Calculated properties

[mBEEF] orthorhombic SrYMg4Pd2 (Amm2) (remark: doubtful: it includes the strain energy of another functional's geometry): enthalpy of formation = -0.54 eV/atom